DFT results

Formula  Space group  Theory  Result
LaScPt2  Amm2  r2SCAN  plasma frequency 3.99 eV; rms Fermi velocity 4.68 ×10⁵ m/s; resistivity times mean free path 15.7 ×10⁻¹⁶ Ω m²; lowest plasma frequency 2.75 eV; highest plasma frequency 4.59 eV; resistivity times mean free path along best axis 12.5 ×10⁻¹⁶ Ω m²
Nb2MoFe  P4/mmm  r2SCAN  absorption of a small sphere in water (400 to 700 nm) 9.6 μm²/μm³; absorption of a small sphere in water (700 to 1350 nm) 4.3 μm²/μm³
SrYAgSe2S  Cmcm  r2SCAN  r2SCAN gap without the coupling 1.84 eV
NiRh6Pt5  Immm  r2SCAN  states at Fermi level with spin-orbit coupling 1.34 per eV per atom; cohesive energy with spin-orbit coupling 5.18 eV/atom
CsLiBeI4  P2_1/m  r2SCAN+rVV10  electrons per atom (filled shells, Cs 5p) 6.0; band centre from the valence band top (filled shells, Cs 5p) -7.94 eV; electrons per atom (filled shells, I 5p) 5.4; band centre from the valence band top (filled shells, I 5p) -1.72 eV
Sc2ZrPdO  P4/mmm  r2SCAN  resistivity times mean free path along worst axis 13.2 ×10⁻¹⁶ Ω m²
CuPdPuO6  P-1  r2SCAN+U  other spins edge below the valence band top 0.36 eV; other spins edge above the conduction band bottom 0.35 eV
ScSe2Br2  P-1  r2SCAN+rVV10  electron effective mass 3.30 m_e
Sr5P3H  P6_3/mcm  r2SCAN+rVV10  volume 25.6 Å³/atom
Ga2TiF6  P-3m1  r2SCAN+U+rVV10  electrons per atom (filled shells, F 2p) 5.5; band centre from the valence band top (filled shells, F 2p) -6.25 eV
CrRh4Al3  Pmmm  r2SCAN  mean Bader charge (Cr) 0.92 e; mean Bader charge (Rh) -1.76 e; mean Bader charge (Al) 2.04 e
YVGe  P4/nmm  r2SCAN  reflectance (450 nm) 46 %; reflectance (550 nm) 47 %; reflectance (633 nm) 51 %; reflectance (650 nm) 51 %